* CH4 adsorbed on Ru/Si-terminated CsCl-type RuSi(110) precovered with 8.2 CH3 per nm², supercell area of 0.97 nm²: rev-vdW-DF2 (remark: this method missed its lab check on clean surfaces; the surface itself rearranges) E_ads (negative if bound) -0.14 eV, ΔΔE_ads vs. clean surface (positive = weaker binding) -0.02 eV
* CHCCHCHCCH on Rh(100): RPBE//rev-vdW-DF2 (remark: the same calculation in rev-vdW-DF2 missed its lab check) E_ads (negative if bound) -4.73 eV, E_f (vs. CH4(g), H2(g)) 7.05 eV
* NH3/Ru(10-15) precovered with dmpd at a density of 1.2 nm⁻², 1.69 nm² cell, dmpd: 2,4-dimethylpentadienyl: r2SCAN+rVV10//rev-vdW-DF2 (remark: the same calculation in rev-vdW-DF2 missed its lab check on clean surfaces) E_ads (negative if bound) -1.34 eV
* O2 on Cl-functionalized α-cristobalite SiO2(101) (4.9 Cl per nm²), 0.61 intact molecules per nm²: rev-vdW-DF2//r2SCAN+rVV10 (remark: not checked against measurements) adsorption energy E_ads (negative = exothermic) -0.10 eV
* HCHO adsorbed on Mo(110) precovered with 4.5 N(CH3)2 per nm², 1.12 nm² cell: RPBE//rev-vdW-DF2 (remark: the same calculation in rev-vdW-DF2 missed its lab check on clean surfaces; the layer rearranges into a higher form than its reference, and a lower one may exist) E_ads (negative if bound) -0.75 eV, ΔΔE_ads vs. clean surface (positive = weaker binding) 0.82 eV
* acetylacetone (enol) adsorbed on GaN(0001), with three Cl for every four top Ga atoms, 0.95 intact molecules per nm²: r2SCAN+rVV10 in VASP (remark: not checked against measurements; the slab has an unscreened polarization field) adsorption energy E_ads (negative = exothermic) -0.48 eV
* EtOH adsorbed on hydroxylated α-Al2O3(0001), with 5.1 terminal OH and 5.1 bridging OH per nm², 0.73 intact molecules per nm²: ωB97M-V//r2SCAN+rVV10 (remark: not checked against measurements; a bond of the surface opens) adsorption energy E_ads (negative = exothermic) -1.21 eV
* PCl3 adsorbed on bare monoclinic HfO2(-111), coverage 0.76 per nm², intact: ωB97M-V//r2SCAN+rVV10 (remark: not checked against measurements; at best metastable, as a reacted form is lower in r2SCAN+rVV10) adsorption energy E_ads (negative = exothermic) -1.12 eV
* Al(CH3)2Cl on NiAl(110) with mixed Al/Ni termination and an iPr-dad precoverage of 1.2 per nm², 1.64 nm² cell, iPr-dad: 1,4-diisopropyl-1,4-diazabutadiene: r2SCAN+rVV10//rev-vdW-DF2 (remark: the same calculation in rev-vdW-DF2 missed its lab check on clean surfaces) E_ads (negative if bound) -1.52 eV
* SiH3CH3 adsorbed on Si-terminated IrSi(011) (axes b < a < c) precovered with 8.9 CH3 per nm², supercell area of 1.57 nm²: RPBE//rev-vdW-DF2 (remark: the same calculation in rev-vdW-DF2 missed its lab check on clean surfaces; the layer rearranges into a lower form than its reference) E_ads (negative if bound) 0.15 eV
* H2/Ir(111) precovered with hfac at a density of 2.5 nm⁻², 1.61 nm² cell, hfac: hexafluoroacetylacetonate: r2SCAN+rVV10//rev-vdW-DF2 (remark: the same calculation in rev-vdW-DF2 missed its lab check on clean surfaces; an adsorbed state may be short-lived; only a state on top of the layer, and a chemisorbed one may have been missed; it may split as it lands) E_ads (negative if bound) -0.04 eV
* ZnEt2 adsorbed on zinc-blende ZnS(110), with one H2S for each top Zn, a third of them split into SH and H, 0.82 intact molecules per nm²: RPBE-D3//r2SCAN+rVV10 (remark: not checked against measurements) adsorption energy E_ads (negative = exothermic) -0.68 eV